Simulation summary

- dolomite-type B<sub>2</sub>MnO<sub>6</sub>Sn: WC largest local magnetic moment (spin contribution) 4.595 Bohr magnetons
- BiPt<sub>2</sub>Sn(11-20) (space group P-6m2), thickness t = 4.2 Å: r2SCAN-L work function 4.04 eV
- CoGe<sub>3</sub>Pr (space group I4mm): DFT-r2SCAN average DOS within approximately ±0.2 eV of the Fermi level 0.745 states/eV per atom, electron spin polarization in an energy window around E<sub>F</sub> 56.54 %, largest local magnetic moment (spin contribution) 1.955 Bohr magnetons
- Al<sub>2</sub>O<sub>4</sub>Sn (space group Ama2), neutral Sn<sub>Al</sub> defect, supercell size: 42 atoms: DFT-r2SCAN net spin magnetic moment per cell 1 Bohr magnetons, largest local magnetic moment (spin contribution) 0.175 Bohr magnetons
- Al<sub>5</sub>Ni<sub>4</sub>Ti (space group P4/mmm): DFT-HSE06 (remark: doubtful: it includes the strain energy of another functional's geometry) E<sub>f</sub> -0.67 eV atom⁻¹
- tetradymite-type Bi<sub>2</sub>Se<sub>2</sub>Te, S<sub>Se</sub> defect, sublattice concentration 1/14: rVV10 substitution energy -0.10 eV
- ordered In<sub>2</sub>SSe<sub>1.5</sub>Te<sub>0.5</sub> (space group Pm): PBEsol+D3 (remark: doubtful: the gap is so narrow that the bands may be crossed or inverted) computed bandgap 0.07 eV
- GaS (space group R-3m), V substituting for S, 7.14% V: optPBE-vdW (remark: doubtful: the moment doesn't fit the electron count, so bands are partly filled on this k-mesh) net spin magnetic moment per cell 3.228 Bohr magnetons, largest local magnetic moment (spin contribution) 2.544 Bohr magnetons
- Au<sub>5</sub>Cu<sub>2</sub>(1 1 0) (space group C2/c), thickness t = 8.9 Å: DFT-PBEsol surface energy γ 1.20 J m-2
- Pd<sub>3</sub>V<sub>2</sub>(1 1 0) (space group I4/mmm), thickness t = 7.6 Å: r2SCAN+D3(BJ)-ATM (remark: doubtful: the run may have ended in a false, metastable or unconverged electronic or spin state) work function 4.40 eV
- KCdBiCl6 (space group P312): DFT-PBEsol elastic constant C<sub>33</sub> 12.38 GPa, elastic constant C<sub>44</sub> 6.02 GPa, Voigt-Reuss-Hill Poisson ratio ν<sub>VRH</sub> 0.327, longitudinal wave velocity of the polycrystalline aggregate 2.534 km s⁻¹, v<sub>t</sub> (polycrystal) 1.286 km s⁻¹, elastic Debye temperature θ<sub>D</sub> 136.5 K
- Sn3Ge2 (space group Cm), Sb substituting for Sn (site 6 of 6), 1 in 18: DFT-HSE06 (remark: doubtful: it includes the strain energy of another functional's geometry) substitution energy -0.02 eV
- BiLa<sub>2</sub>Pd<sub>2</sub> (space group P4/mbm), neutral Va<sub>La</sub> defect, 30-atom supercell, referenced to the pure elements: DFT-r2SCAN formation energy E<sub>f</sub> 3.40 eV
- Cl<sub>2</sub>Ni (space group P6<sub>3</sub>mc): HISS magnetization M 0.67 μB/atom
- ZrTeS4, neutral Zr-on-Te antisite in a sheet, 36-atom cell, from the pure elements: DFT-r2SCAN formation energy E<sub>f</sub> -5.69 eV
- Hg2Zn5S6Se (space group Cm), N substituting for S (site 1 of 6), 16.7% N: DFT (LDA) (remark: doubtful) net spin magnetic moment per cell 0.173 Bohr magnetons, largest local magnetic moment (spin contribution) 0.086 Bohr magnetons
- As<sub>2</sub>Li<sub>4</sub>Sr(11-20) (space group R-3m), thickness t = 6.6 Å: DFT-HSE06 IP 4.18 eV
- RbNaS (space group P4/nmm), Ag substituting for Na, 1 in 8: DFT-r2SCAN cell length a 4.656 Å, c 7.563 Å, mean dopant-site bond length (CN = 4) 2.753 Å, volume change per atom -1.346 %
- AuHfN, (010) film, film thickness ~10 Å, plane indexed on the ordered lattice, Ag replacing the outermost Au atoms: DFT-HSE06 (remark: doubtful) average DOS within approximately ±0.2 eV of the Fermi level 0.247 states/eV per atom
- Ag<sub>5</sub>Pd<sub>2</sub> (space group C2/m), Cu<sub>Ag</sub> defect (site 1 of 3), sublattice concentration 1/20: DFT-r2SCAN average DOS within approximately ±0.4 eV of the Fermi level 0.263 states/eV per atom
- TlSe-type In<sub>0.5</sub>Ga<sub>0.5</sub>Te (space group I4/mcm): TM computed bandgap 0.00 eV
- KAs4O6Br (space group P6/mmm), neutral Br interstitial, 36-atom cell: DFT (LDA) net spin magnetic moment per cell 1 Bohr magnetons, largest local magnetic moment (spin contribution) 0.472 Bohr magnetons
- MnIr3 (space group I4/mmm), neutral Ir vacancy (site 2 of 2), 32-atom cell, Mn-rich: PET-OMat-S (machine-learned potential) formation energy E<sub>f</sub> 2.09 eV
- BiIn<sub>2</sub>IrO<sub>8</sub>(0 1 0) (space group Cmmm), thickness t = 10.4 Å: r2SCAN+rVV10 (remark: not the ground state) largest local magnetic moment (spin contribution) 0.905 Bohr magnetons